Simulation summary

[rev-vdW-DF2] Co(acac)2 adsorbed on Si-terminated CoSi2(111) precovered with 4.0 CH3 per nm², 1.49 nm² cell, acac: acetylacetonate (remark: this method missed its lab check on clean surfaces; the surface itself rearranges): adsorption energy E_ads (negative = bound) = -1.58 eV
[rev-vdW-DF2] Ir(CH2CHCH2)(CO)3 adsorbed on Ir(111) precovered with 7.4 O per nm², 1.61 nm² cell (remark: this method missed its lab check on clean surfaces; a ligand is bound by another atom than usual; an adsorbed state may be short-lived): adsorption energy E_ads (negative = bound) = -2.58 eV
[r²SCAN+rVV10] W(NtBu)2(NMe2)2 adsorbed on fluorinated rutile TiO2(110), with 5.2 terminal F and 5.2 bridging F per nm², adsorbed as the whole molecule, 0.65 per square nanometre (remark: not checked against measurements; the gap nearly closes, so it's sensitive to the cell and method; depends on the slab's thickness; the surface is metastable, as it has a lower form): adsorption energy (negative if bound) = -1.49 eV
[ωB97M-V//r²SCAN+rVV10] HBr adsorbed on α-cristobalite SiO2(101) with 4.9 Cl per nm², coverage 0.61 per nm², intact (remark: not checked against measurements): adsorption energy (negative if bound) = -0.20 eV